Calculated properties

r2SCAN+rVV10 gives the reaction 1/2 H2(g) → H(surface) on Ge(111) with a full top-site H termination (one H per top Ge atom) after adsorbing 4.8 H per nm² (in-plane supercell area: 1.25 nm2) (remark: this method missed its lab check on metals; a rebuilt layer, which a real surface needn't reach) a mean reaction energy (from zero up to this coverage) of 0.22 eV and a mean reaction energy (from 3.2 per nm² up to this coverage) of 0.13 eV.
transition-state theory with Eckart tunneling on CCSD(T)//ωB97X-D3(BJ) predicts that the gas-phase ligand exchange SnH3Cl + SiH4 → SnH4 + SiH3Cl (remark: not checked against measurements; its basis overbinds saddles with such heavy atoms, so the barrier is probably too low) has a log10 of the rate constant in cm³ molecule⁻¹ s⁻¹ (100 °C, high-pressure limit) of -35.0, a log10 of the rate constant in cm³ molecule⁻¹ s⁻¹ (200 °C, high-pressure limit) of -30.2, a log10 of the rate constant in cm³ molecule⁻¹ s⁻¹ (300 °C, high-pressure limit) of -27.0 and a log10 of the rate constant in cm³ molecule⁻¹ s⁻¹ (400 °C, high-pressure limit) of -24.7.
r2SCAN on r2SCAN+rVV10 geometries predicts that the reaction As-Se + HCl → As-Cl + H-Se of one molecule with one As-Se bond in amorphous As2Se3 (at one 2.4 Å bond picked as typical, with the attacked As bonded to 3 Se, and the leaving Se to 1 Se and 1 As at an angle of 97° to the bond) (remark: barely checked against measurements; a learned potential made the glass; other bonds change too; probably about 0.2 eV too low, to judge by coupled cluster on molecules; the highest of 2 saddles) has an activation barrier (from the molecule's lowest state beside the bond) of 1.32 eV.
G0W0@ωB97X-D3(BJ)//ωB97X-D3(BJ) predicts that gaseous Ir(hfac)(C2H4)2 (name: bis(ethylene)(hexafluoroacetylacetonato)iridium) (remark: not checked against measurements) has a binding energy of occupied level 37 (counted from the highest, with levels of like energy grouped) of 25.8 eV, a binding energy of occupied level 38 (counted from the highest, with levels of like energy grouped) of 32.9 eV and a binding energy of occupied level 39 (counted from the highest, with levels of like energy grouped) of 38.4 eV.
ωB97M-V/SMD//B3LYP-D4 gives the aqueous oxidation of the Si-H bond of Si(OSiH3)2(SiH3)-H (a cluster model of silicon's native oxide) by H2O2 with HCl (3 additional explicit water molecules, 1 M preassociated etchant, single-step oxidation) (remark: this method missed its lab check; the change with temperature is unreliable) a Gibbs energy barrier at 80 °C (largest rise from the reactants or any minimum reached first) of 137.0 kJ/mol and a log10 of the Eyring rate per bond in s⁻¹ (80 °C, 1 mol/L of preassociated etchant) of -7.4.
LAK on r2SCAN geometries predicts that InAlP2 (P-4m2) with Sn on 12.5% of the In sites (1.4×10²¹ cm⁻³) (ordered alloy, periodic array of neutral dopants, at the undoped r2SCAN lattice, no spin-orbit coupling) (remark: not checked against measurements) has a calculated band gap of the undoped host of 2.322 eV.
r2SCAN meta-GGA predicts that an O atom (bonded to 4 Zn; 3.93 Å from the defect) at interstitial H (charge -1; as a hydroxyl; nearest metals Zn at 2.4 Å, Zn at 2.4 Å, Zn at 2.6 Å, Zn at 2.8 Å and In at 2.9 Å) in amorphous InZnO_x (In/Zn = 1/5) (remark: such values missed their lab check; a learned potential made the glass; it may ionize in a larger cell; metals trap two of the electrons, and in HSE06 such forms are almost never as stable as charge +1) has a quadrupole coupling C_Q of ¹⁷O of 5.14 MHz and a field-gradient asymmetry η of 0.21.
HSE06 hybrid DFT gives a tantalum substitutional on aluminum (Ta_Al) in cubic gallium aluminum phosphide (GaAl3P4) (P-43m, cubic) (chemically ordered alloy) a distance from the Ta atom to its nearest neighbour, P (charge +2) of 2.40 Å, a displacement of the Ta atom from the lattice site (charge +2) of 0.01 Å, a distance from the Ta atom to its nearest neighbour, P (charge +1) of 2.41 Å, a displacement of the Ta atom from the lattice site (charge +1) of 0.01 Å, a distance from the Ta atom to its nearest neighbour, P (charge 0) of 2.43 Å and a displacement of the Ta atom from the lattice site (charge 0) of 0.00 Å.
RPBE gives diffusion of the Si vacancy along the coincidence interface of tetragonal WSi2(110) with N-terminated TiN(111) (matched at 4:9 surface cells, rotated by 0.2°, TiN strained by 1.2% and 0.4%) (remark: the same calculation in r2SCAN missed its lab check; an idealized interface) a migration barrier in the easiest direction minus the bulk's, plus the segregation energy of -0.26 eV.
HSE06 ΔSCF on r2SCAN geometries gives O on P's site next to P on In's site in zinc-blende InP (F-43m) (charge +3, atom: P with 1 O at 1.52 Å and 3 P at 2.25 Å, part of the defect) (remark: such values missed their lab check, which had only other elements; one k-point can split like atoms by about 0.3 eV) a core-level P 2p binding-energy shift (relative to the perfect crystal) of 4.24 eV.
DFT (PBEsol) gives Zn-substituted BeO in the zinc blende structure, with a Zn cation site fraction of 4.17% (zero stress, one Be46Zn2O48 special quasirandom structure (SQS)) (remark: not checked against measurements) an energy relative to the wurtzite phase of 12.1 meV per formula unit.
ωB97M-V//r2SCAN+rVV10 gives acetic acid adsorbed on bare α-Al2O3(1-102) (coverage 0.82 per nm², reacted: split into C2H3O2 (on Al) and H (on O), 1 O-H bond opened) (remark: other products may be lower) a reactive adsorption energy from the gas (negative if exothermic) of -3.15 eV.
DD-RSH-CAM gives a rhodium substitutional on aluminum (Rh_Al) in cubic Al4Sb3As (P-43m, cubic) (chemically ordered alloy) (remark: a lower state may be missing) a highest stable charge of 1 e.
HSE06 hybrid DFT gives aluminum at an interstitial site (Al_i) in orthorhombic Si2CN4 (Aea2, orthorhombic) (remark: a lower state may be missing; a charge may not be stable; the carriers may be the host's own; the host's gap may be too narrow; this method missed its lab check) a transition level below conduction band (-3/-4) of 0.10 eV.
r2SCAN on r2SCAN+rVV10 geometries gives intact adsorbed WCl5 on Cu(111) (clean surface) (adsorbate coverage of 1.14 per nm²) (remark: may be in another magnetic state) a work function with the adsorbate of 5.41 eV.
rev-vdW-DF2 predicts that the surface reaction Co(CO)4(ads) → Co(CO)3(ads) + CO(ads) on Co/Si-terminated CoSi(100) with preadsorbed Si at a coverage of 13.7 nm⁻² (periodic surface cell of 1.17 square nanometres) (remark: this method missed its lab check on clean surfaces' barriers; the saddle has no imaginary mode on a rigid slab; the surface itself rearranges; the clean surface's value is doubtful) has an energy of the transition state less that on the clean surface, both relative to the gas of 0.72 eV.
r2SCAN meta-GGA gives an O atom (bonded to 3 In at 2.03 to 2.07 Å) in In2O3 in the amorphous phase (defect-free quenched configuration #6) (remark: such values missed their lab check; a learned potential made the glass) a quadrupole coupling C_Q of ¹⁷O of 5.44 MHz and a field-gradient asymmetry η of 0.36.
RPBE gives diffusion of the pair of substitutional Cl and a vacancy on Ru sites along the Σ5 (310)[001] symmetric tilt grain boundary in CsCl-type RuAl (remark: not checked against measurements) a migration barrier (along [001]) of 1.40 eV.
DFT (PBEsol) predicts that sodium at an interstitial site (Na_i) in wurtzite GaN (P6_3mc, hexagonal) (charge state +1) has a distance from Na to N (the 3 nearest N) of 2.12 Å, a stretching force constant between Na and N (the 3 nearest N) of 5.9 eV/Å², a distance from Na to Ga (the 3 nearest Ga) of 2.27 Å, a stretching force constant between Na and Ga (the 3 nearest Ga) of 7.6 eV/Å², a distance from Na to N (the 4th to 6th nearest N) of 2.41 Å and a stretching force constant between Na and N (the 4th to 6th nearest N) of 0.9 eV/Å².
DFT-LDA gives HfO2 (polar orthorhombic, No. 29) doped with Y and Nb on 6.25% and 6.25% of the cation sites respectively (0% biaxially strained (001) film, disorder represented by a single Hf28Y2Nb2O64 SQS, concerted polarization flip, polar and spacer layers exchanging roles) (remark: not checked against measurements) a switching barrier of 63.6 meV per formula unit, an energy of the reversed state relative to the start, with the dopants left in place of -1.4 meV per formula unit and a spontaneous polarization (half the charge switched along c) of 56.5 μC/cm².
RPBE on rescaled r2SCAN geometries gives (0001) cleavage with H occupying interstitial sites on the fracture plane in hexagonal Ru (P6_3/mmc, hexagonal) (hydrogen sheet concentration 7.9/nm², equivalent to 1 in every 2 primitive planar cells, neutral supercell, split at an interlayer distance of 2.13 Å) a change in the relaxed work of separation per H atom (its segregation energy from the crystal to the new surface, negative if it embrittles) of -0.91 eV and a relative change in the relaxed work of separation (from the pure crystal's) of -23.1 %.
PBEsol on rescaled r2SCAN geometries gives sulfur trapped by the tantalum vacancy in hexagonal tantalum nitride (TaN) (P-62m, hexagonal) (minimum-energy V_Ta site, S neighbors: 1 Ta + 3 N, incl. E_f(V_Ta), μ_S from S2(g), μ_Ta from elemental Ta) (remark: not checked against measurements) a solution energy (without zero-point energy) of 4.16 eV and a solution energy (with zero-point energy from r2SCAN) of 4.19 eV.
r2SCAN meta-GGA gives a freestanding 0.66-nm-thick (112)-oriented thin film of tetragonal niobium phosphide (NbP) (I4_1md, tetragonal) (asymmetric slab of 6 atomic layers, ordered H adlayer (3.4 atoms/nm²) on the Nb-terminated top surface) a height of H above the film's highest atom of 1.01 Å and a shortest distance from adsorbed H to Nb of 1.94 Å.
r2SCAN+rVV10 predicts that the reaction Si-H* + ZrCp(NMe2)3 → Si-Zr(C5H5)(NMe2)2* + HNMe2 (ligand exchange on a hydrogen-ended surface) on hydrogen-terminated (100) surface of Si0.5Ge0.5 (2×1 reconstruction, one H per dimer atom) (1.22 nm² simulation cell) (remark: not checked against measurements; a lower path may exist; one random arrangement of the alloy) has an activation barrier (from the adsorbed state) of 0.52 eV, a transition-state energy (relative to the separated reactants) of -0.15 eV, a reverse barrier (from the adsorbed products) of 0.57 eV and an overall barrier (largest rise from any state to a later one, desorption included) of 0.52 eV.
r2SCAN ΔSCF on r2SCAN+rVV10 geometries gives a Cl atom (bonded to 2 Zr of the surface) of reacted SiH3Cl (split into SiH3 (on O) and Cl (on Zr)) on clean (-111)-oriented monoclinic ZrO2 surface (adsorbate coverage of 0.75 per nm²) (remark: its lab check passed, but had no case like this; other products may be lower) a core-level Cl 2p3/2 binding energy (from the vacuum level of the adsorbate-free surface, calibrated to one measured line) of 203.23 eV.
HSE06 on r2SCAN+rVV10 geometries predicts that zinc-blende-type GaN alloyed with Be and Sn at cation fractions of 8.33% and 8.33%, respectively (zero stress, one Ga40Be4Sn4N48 special quasirandom structure (SQS)) (remark: not checked against measurements) has an energy relative to the wurtzite phase of 0.7 meV per formula unit.
ωB97X-D3(BJ) gives the activated complex in the gas-phase protolytic reaction between Ta(NH2)3Cl2 and NH3 that yields Ta(NH2)4Cl and HCl (singlet pathway) a Ta-Cl distance (breaking bond) of 3.63 Å, a Ta-Cl Mayer bond order (breaking bond) of 0.13, a H-N distance (breaking bond) of 1.54 Å, a H-N Mayer bond order (breaking bond) of 0.23, a Ta-N distance (forming bond) of 2.08 Å and a Ta-N Mayer bond order (forming bond) of 0.90.
ωB97M(2) with measured sublimation enthalpies gives the reaction WF6(g) + 3 H2O(g) → W(s) + 3/2 O2(g) + 6 HF(g) (remark: the same calculation in ωB97M-V missed its lab check) a reaction enthalpy at 298 K of 9.59 eV.
optB88-vdW//rev-vdW-DF2 predicts that the reaction Al(CH3CH(CH2)CH3)(acac)* → Al(acac)* + CH3CH(CH2)CH3* on Al-terminated Ni2Al3(10-11) (acac: acetylacetonate) (remark: the same calculation in rev-vdW-DF2 missed its lab check) has an activation barrier from the adsorbed reactant of 1.30 eV.
RPBE on rescaled r2SCAN geometries gives a freestanding 0.45-nm-thick (100)-oriented thin film of cubic intermetallic OsAl (Pm-3m, cubic) (3 atomic planes, both outermost planes Al, [010] transport at 300 K) (remark: not checked against measurements; the relaxation wasn't fully converged) a ballistic conductance per width of 3.71 G₀/nm, a ballistic conductance per cross-sectional area of 0.632 ×10¹⁵ S/m², a ratio to the bulk's ballistic conductance per area of 0.512, a ratio to the bulk's conductivity (at the same constant relaxation time) of 0.317 and a share of the ballistic conductance in the majority spin channel of 70 %.
CCSD(T)//ωB97X-D3(BJ) gives the reaction ZnCl(NC4H8)(g) + e⁻ → Zn(NC4H8)(g) + Cl⁻(g) (ligand: pyrrolidino) (remark: not checked against measurements) a thermochemical threshold energy at 0 K of 1.13 eV.
ωB97M-V//ωB97X-D3(BJ) predicts that gaseous Nb(SiMe3)F4 (name: tetrafluoro(trimethylsilyl)niobium) has a change in the cation's energy on relaxing from the neutral's geometry (the cation is rearranged) of -2.33 eV and a change in the anion's energy on relaxing from the neutral's geometry of -0.79 eV.